crystal  space group  system  functional  remark  result
BaAg2SiSe2Te2  C2  neutral Ba vacancy, 32-atom cell, from the pure elements  optB88-vdW  doubtful: it includes the strain energy of another functional's geometry  energy of formation 5.24 eV
monoclinic Ba11Sr3  C2/m  Ca_Sr defect (12-fold site), 1 in 6  AM05  -  D(E) averaged from about 0.4 eV below to about 0.4 eV above EF 1.336 states/eV per atom
rhombohedral MgIn2GeO6  R3  neutral Mg_In defect (site 1 of 2), 40-atom cell  HSE06  -  calculated largest energy gap near the Fermi level 3.509 eV; calculated HOMO-LUMO energy gap ΔEHL 0.000 eV; net spin magnetisation per cell 1 μ_B; largest local magnetic moment (spin contribution) 0.139 μ_B
MgZnSn2As4  I-4  Bi substituting for Mg, 1 in 5  LDA  doubtful: it includes the strain energy of another functional's geometry  substitution energy E_sub 2.57 eV